DFT results

Task: estimate the optB86b-vdW result for perovskite-type Mn4C (remark: doubtful).
Answer: mean density of states in a window of roughly ±0.2 eV centred on EF 0.810 states/eV per atom and maximum site-projected spin moment 3.159 μB